Simulation summary

- F on O's site in amorphous In-Zn oxide (In:Zn = 5:1), at an O site originally bonded to In at 2.08 Å, In at 2.17 Å, In at 2.28 Å, In at 2.29 Å: HSE06 (relaxed in HSE06) (remark: a learned potential made the glass; not checked against measurements; one site in one model) reaction energy ΔE for V_O (charge +2) + ½F2 → filled site (charge +1) with E_F at the conduction band minimum (negative if favourable) -2.93 eV
- substitutional F at the O site in a-InGaZnO with In:Ga:Zn = 1:3:6, averaged over sites: DD-PBE0 (remark: a learned potential made the glass; not checked against measurements) reaction energy ΔE for V_O (charge 0) + ½F2 → filled site (charge +1) with E_F at the conduction band minimum (negative if favourable) -3.78 eV, reaction energy ΔE for V_O (charge +2) + ½F2 → filled site (charge +1) with E_F at the conduction band minimum (negative if favourable) -5.12 eV
- substitutional Cl at the O site in a-InGaZnO with In:Ga:Zn = 1:3:2, O site with Ga–O = 1.85 Å and In–O = 2.09, 2.09 Å before defect formation: HISS (remark: a learned potential made the glass; not checked against measurements; one site in one model) reaction energy ΔE for V_O (charge 0) + ½Cl2 → filled site (charge +1) with E_F at the conduction band minimum (negative if favourable) -0.82 eV, reaction energy ΔE for V_O (charge +2) + ½Cl2 → filled site (charge +1) with E_F at the conduction band minimum (negative if favourable) -1.55 eV
- F on O's site in amorphous InGaZnO4, at an O site originally bonded to Ga at 1.89 Å, Ga at 1.89 Å, In at 2.20 Å: r2SCAN (remark: a learned potential made the glass; not checked against measurements; one site in one model) reaction energy ΔE for V_O (charge 0) + ½F2 → filled site (charge +1) with E_F at the conduction band minimum (negative if favourable) -5.06 eV, reaction energy ΔE for V_O (charge +2) + ½F2 → filled site (charge +1) with E_F at the conduction band minimum (negative if favourable) -3.81 eV
- substitutional F at the O site in a-InGaZnO with In:Ga:Zn = 2:1:1, O site with Zn–O = 1.98 Å and In–O = 2.07, 2.15, 2.28 Å before defect formation: HSE06 (remark: a learned potential made the glass; not checked against measurements; one site in one model) reaction energy ΔE for V_O (charge 0) + ½F2 → filled site (charge +1) with E_F at the conduction band minimum (negative if favourable) -3.99 eV, reaction energy ΔE for V_O (charge +2) + ½F2 → filled site (charge +1) with E_F at the conduction band minimum (negative if favourable) -4.32 eV
- substitutional N at the O site in a-InGaZnO with In:Ga:Zn = 3:2:1, O site with bonds of 1.91 Å to Ga, 2.17 and 2.21 Å to In and 2.24 Å to Zn before substitution: HISS (remark: a learned potential made the glass; not checked against measurements, and a related check on crystals missed; one site in one model) reaction energy ΔE for V_O (charge 0) + ½N2 → filled site (charge -1) with E_F at the conduction band minimum (negative if favourable) -0.83 eV, reaction energy ΔE for V_O (charge +2) + ½N2 → filled site (charge -1) with E_F at the conduction band minimum (negative if favourable) -0.72 eV
- N dopant at the O site of amorphous In-Zn-O with cation ratio In:Zn = 1:3, site: O, original first shell: 3 Zn at 1.95/1.98/2.01 Å + 1 In at 2.22 Å: HISS (remark: a learned potential made the glass; not checked against measurements, and a related check on crystals missed; one site in one model) reaction energy ΔE for V_O (charge 0) + ½N2 → filled site (charge -1) with E_F at the conduction band minimum (negative if favourable) -1.00 eV, reaction energy ΔE for V_O (charge +2) + ½N2 → filled site (charge -1) with E_F at the conduction band minimum (negative if favourable) -2.70 eV
- N on O's site in amorphous In2O3, mean over 6 sites with 4 In around the replaced O: HSE06 (remark: a learned potential made the glass; not checked against measurements, and a related check on crystals missed; the sites that gave a value needn't be typical) reaction energy ΔE for V_O (charge 0) + ½N2 → filled site (charge -1) with E_F at the conduction band minimum (negative if favourable) 0.96 eV, reaction energy ΔE for V_O (charge +2) + ½N2 → filled site (charge -1) with E_F at the conduction band minimum (negative if favourable) 2.07 eV
- F on O's site in amorphous In-Ga oxide (In:Ga = 3:1), at an O site originally bonded to Ga at 1.85 Å, In at 2.17 Å, In at 2.31 Å, In at 2.32 Å: HISS (remark: a learned potential made the glass; not checked against measurements; one site in one model) reaction energy ΔE for V_O (charge 0) + ½F2 → filled site (charge +1) with E_F at the conduction band minimum (negative if favourable) -4.35 eV, reaction energy ΔE for V_O (charge +2) + ½F2 → filled site (charge +1) with E_F at the conduction band minimum (negative if favourable) -5.05 eV
- Cl dopant at the O site of amorphous Ga-Zn-O with cation ratio Ga:Zn = 1:1, 4-fold O site, pre-defect distances 1.92/1.96 Å to Ga and 2.00/2.21 Å to Zn: DD-PBE0 (remark: a learned potential made the glass; not checked against measurements; one site in one model) reaction energy ΔE for V_O (charge 0) + ½Cl2 → filled site (charge +1) with E_F at the conduction band minimum (negative if favourable) -2.02 eV, reaction energy ΔE for V_O (charge +2) + ½Cl2 → filled site (charge +1) with E_F at the conduction band minimum (negative if favourable) -3.90 eV
- substitutional F at the O site in a-InGaZnO with In:Ga:Zn = 4:1:1, O site, originally CN = 4 with r(O–In) = 2.05, 2.18, 2.26, 2.46 Å: HISS (remark: a learned potential made the glass; not checked against measurements; one site in one model) reaction energy ΔE for V_O (charge 0) + ½F2 → filled site (charge +1) with E_F at the conduction band minimum (negative if favourable) -5.04 eV, reaction energy ΔE for V_O (charge +2) + ½F2 → filled site (charge +1) with E_F at the conduction band minimum (negative if favourable) -4.77 eV
- F on O's site in amorphous Ga-Zn oxide (Ga:Zn = 1:2), at an O site originally bonded to Ga at 1.85 Å, Zn at 1.97 Å, Zn at 2.02 Å, Zn at 2.12 Å: HSE06 (relaxed in HSE06) (remark: a learned potential made the glass; not checked against measurements; one site in one model) reaction energy ΔE for V_O (charge 0) + ½F2 → filled site (charge +1) with E_F at the conduction band minimum (negative if favourable) -4.27 eV, reaction energy ΔE for V_O (charge +2) + ½F2 → filled site (charge +1) with E_F at the conduction band minimum (negative if favourable) -4.92 eV
- substitutional F at the O site in a-InGaZnO with In:Ga:Zn = 3:1:1, on a host O site, original nearest neighbours Ga (1.85 Å), Ga (1.95 Å) and In (2.16 Å): HISS (remark: a learned potential made the glass; not checked against measurements; one site in one model) reaction energy ΔE for V_O (charge 0) + ½F2 → filled site (charge +1) with E_F at the conduction band minimum (negative if favourable) -5.78 eV, reaction energy ΔE for V_O (charge +2) + ½F2 → filled site (charge +1) with E_F at the conduction band minimum (negative if favourable) -3.74 eV
- N dopant at the O site of amorphous In-Zn-O with cation ratio In:Zn = 2:1, O site with Zn–O = 1.90 Å and In–O = 2.05, 2.08 Å before defect formation: r2SCAN (remark: a learned potential made the glass; not checked against measurements, and a related check on crystals missed; one site in one model; includes a lasting rearrangement of the glass) reaction energy ΔE for V_O (charge 0) + ½N2 → filled site (charge -1) with E_F at the conduction band minimum (negative if favourable) 1.10 eV, reaction energy ΔE for V_O (charge +2) + ½N2 → filled site (charge -1) with E_F at the conduction band minimum (negative if favourable) 2.14 eV
- F on O's site in amorphous In-Ga-Zn oxide (In:Ga:Zn = 1:2:1), at an O site originally bonded to Ga at 1.85 Å, Zn at 1.94 Å, In at 2.27 Å: HSE06 (remark: a learned potential made the glass; not checked against measurements; one site in one model) reaction energy ΔE for V_O (charge 0) + ½F2 → filled site (charge +1) with E_F at the conduction band minimum (negative if favourable) -4.34 eV, reaction energy ΔE for V_O (charge +2) + ½F2 → filled site (charge +1) with E_F at the conduction band minimum (negative if favourable) -5.49 eV
- N on O's site in amorphous In-Ga-Zn oxide (In:Ga:Zn = 2:1:2), at an O site originally bonded to Ga at 1.90 Å, In at 2.04 Å, In at 2.11 Å: HSE06 (relaxed in HSE06) (remark: a learned potential made the glass; not checked against measurements, and a related check on crystals missed; one site in one model) reaction energy ΔE for V_O (charge 0) + ½N2 → filled site (charge -1) with E_F at the conduction band minimum (negative if favourable) 0.73 eV, reaction energy ΔE for V_O (charge +2) + ½N2 → filled site (charge -1) with E_F at the conduction band minimum (negative if favourable) 1.00 eV